Computed values

We ran DFT-HSE06 on a Ti_Mg center in AlB2-type magnesium diboride (P6/mmm) (1 in 8) and found that its near-Fermi-level density of states (DOS, window half-width ≈ 0.4 eV) is 0.178 states/eV per atom.

We ran r2SCAN+SOC on a Pb_Sb center in half-Heusler ZrRuSb (1 in 8) and found that its near-Fermi-level density of states (DOS, window half-width ≈ 0.4 eV) is 1.058 states/eV per atom.

We ran DFT-PBEsol on ordered Hf0.5Ti0.5Ga2Al3 (I-42m) and found that its near-Fermi-level density of states (DOS, window half-width ≈ 0.4 eV) is 0.428 states/eV per atom and its highest Γ-point phonon frequency of the simulation cell is 336.6 cm⁻¹.

When Co1 Ni5 S8 (F-43m) is calculated with HSE12s, the near-Fermi-level density of states (DOS, window half-width ≈ 0.4 eV) is 0.292 states/eV per atom.

We ran DFT-HSE06 on Y substituting for La (next to 1 Bi, 3 Sb and 2 Te) in La6BiSb3Te2 (P-1) (1 in 18) and found that its near-Fermi-level density of states (DOS, window half-width ≈ 0.4 eV) is 0.304 states/eV per atom.

We ran DFT (LDA) on Co2 Y1 Zr1 (P4/mmm) and found that its near-Fermi-level density of states (DOS, window half-width ≈ 0.4 eV) is 0.927 states/eV per atom, its DOS spin polarization near E_F is -2.83 % and its largest local magnetic moment (spin contribution) is 0.259 μ_B.

We ran DFT-HSE06 on a neutral Ag vacancy (site 6 of 7) in Ag14GaSn (Amm2) (32-atom cell) and found that its near-Fermi-level density of states (DOS, window half-width ≈ 0.4 eV) is 0.244 states/eV per atom.

We ran HSE12s on Ba2 Ge4 Pd1 Pt3 (P-4m2) and found that its near-Fermi-level density of states (DOS, window half-width ≈ 0.4 eV) is 0.447 states/eV per atom.

We ran OFR2 on Nb4Pd5 (I4/mmm) and found that its near-Fermi-level density of states (DOS, window half-width ≈ 0.4 eV) is 0.844 states/eV per atom.

We ran DFT-HSE06 on Si2 Ti3 (P4/mbm) and found that its near-Fermi-level density of states (DOS, window half-width ≈ 0.4 eV) is 0.544 states/eV per atom.

When WMoNbC3 (Pm) is calculated with DFT-r2SCAN, the near-Fermi-level density of states (DOS, window half-width ≈ 0.4 eV) is 0.442 states/eV per atom, the G_H is 203.0 GPa, the VRH Young's modulus is 508.7 GPa, the ν (Hill average) is 0.253, the longitudinal wave velocity of the polycrystalline aggregate is 7.641 km/s and the polycrystalline transverse sound velocity is 4.394 km/s.

When La6RuIr2Rh (R3) is calculated with r2SCAN+D3(BJ)-ATM, the near-Fermi-level density of states (DOS, window half-width ≈ 0.4 eV) is 0.531 states/eV per atom.

When a V_Pt^{0} center (site 2 of 4) in Pd2 Pt9 Sb1 (P4/mmm) (24-atom cell) is calculated with BEEF-vdW, the near-Fermi-level density of states (DOS, window half-width ≈ 0.4 eV) is 1.094 states/eV per atom.

We ran DFT-HSE06 on a V_Zn^{0} center (next to 1 Ti and 10 Zn) in Ti1 Zn6 (R-3m) (28-atom cell) and found that its near-Fermi-level density of states (DOS, window half-width ≈ 0.4 eV) is 0.334 states/eV per atom.

When a Ti_Co center in Heusler Co2MnGa (1 in 16) is calculated with DFT-r2SCAN, the near-Fermi-level density of states (DOS, window half-width ≈ 0.4 eV) is 0.715 states/eV per atom, the DOS spin polarization near E_F is 1.71 %, the total spin moment m_s of the cell is 36.54 μ_B and the largest local magnetic moment (spin contribution) is 3.116 μ_B.

We ran AM05 on V2O3 (vanadium sesquioxide) (C2/m) and found that its near-Fermi-level density of states (DOS, window half-width ≈ 0.4 eV) is 0.648 states/eV per atom.

We ran r2SCAN+SOC on a V_Sc^{0} center in O1 Sc3 Zr1 (Pm-3m) (40-atom cell) and found that its near-Fermi-level density of states (DOS, window half-width ≈ 0.4 eV) is 1.282 states/eV per atom.

We ran DFT-HSE06 on a V_La^{0} center (site 4 of 5) in In1 La14 Sn1 (P4/mmm) (32-atom cell) and found that its near-Fermi-level density of states (DOS, window half-width ≈ 0.4 eV) is 1.124 states/eV per atom.

We ran DFT-r2SCAN on Se substituting for P (3-fold site) in VNiP (P-62m) (1 in 9) and found that its near-Fermi-level density of states (DOS, window half-width ≈ 0.4 eV) is 0.876 states/eV per atom.

When a Rh_Pd center in delafossite PdCoO2 (25% Rh) is calculated with DFT-HSE06, the near-Fermi-level density of states (DOS, window half-width ≈ 0.4 eV) is 0.132 states/eV per atom.

We ran r2SCAN+SOC on Al1 Au1 Cu1 (Ama2) (remark: doubtful) and found that its near-Fermi-level density of states (DOS, window half-width ≈ 0.4 eV) is 0.246 states/eV per atom.

We ran HSEsol on a C_B^{0} center in B2 C1 V5 (I4/mcm) (32-atom cell) and found that its near-Fermi-level density of states (DOS, window half-width ≈ 0.4 eV) is 0.267 states/eV per atom.

When ordered CaPtSi0.5Ge0.5 (P21) is calculated with DFT-PBEsol, the near-Fermi-level density of states (DOS, window half-width ≈ 0.4 eV) is 0.301 states/eV per atom, the G_H is 13.84 GPa, the VRH Young's modulus is 39.37 GPa, the highest Γ-point phonon frequency of the simulation cell is 424.9 cm⁻¹, the mixing energy relative to CaPtSi and CaPtGe in the P213 structure is -3.349 meV atom⁻¹ and the ν (Hill average) is 0.422.

When the (1 0 0) facet of Cu1 O1 Y3 (Cmcm) (5.3 Å film) is calculated with r2SCAN+D3(BJ)-ATM, the near-Fermi-level density of states (DOS, window half-width ≈ 0.4 eV) is 0.945 states/eV per atom.

When a Sn_Ir center in A15 Cr3Ir (25% Sn) is calculated with DFT-PBEsol, the near-Fermi-level density of states (DOS, window half-width ≈ 0.4 eV) is 1.178 states/eV per atom.

We ran rVV10 on S substituting for Se (site 1 of 4) in TaSe2 (P-6m2) (1 in 24) and found that its near-Fermi-level density of states (DOS, window half-width ≈ 0.4 eV) is 0.690 states/eV per atom.

We ran r2SCAN+D3(BJ) on Ag2 Au3 In1 (Pmmn) and found that its near-Fermi-level density of states (DOS, window half-width ≈ 0.4 eV) is 0.258 states/eV per atom.

When a Sb_Pt center (next to 5 Se and 1 Te) in ordered PtSe1.5Te0.5 (C2/m) (1 in 12) is calculated with DFT-r2SCAN, the near-Fermi-level density of states (DOS, window half-width ≈ 0.4 eV) is 0.267 states/eV per atom.

We ran mBEEF on Pd2 Se3 Sn1 (P-3) and found that its near-Fermi-level density of states (DOS, window half-width ≈ 0.4 eV) is 0.478 states/eV per atom.

We ran DFT-PBEsol on a Ru_Ir center in Ir1 Ni1 Sr2 (R3m) (1 in 7) and found that its near-Fermi-level density of states (DOS, window half-width ≈ 0.4 eV) is 1.134 states/eV per atom, its DOS spin polarization near E_F is -10.69 %, its total spin moment m_s of the cell is 2.242 μ_B and its largest local magnetic moment (spin contribution) is 0.651 μ_B.

When SrAu8Ag3 (Cm) is calculated with DFT-r2SCAN, the near-Fermi-level density of states (DOS, window half-width ≈ 0.4 eV) is 0.233 states/eV per atom.

We ran DFT-r2SCAN on Sb substituting for Se (site 2 of 2) in NbSe2 (Cm) (1 in 24) (remark: doubtful: the cells may differ in a second way, such as a distortion that only some of them made, so their differences needn't come from the stated change) and found that its near-Fermi-level density of states (DOS, window half-width ≈ 0.4 eV) is 0.629 states/eV per atom.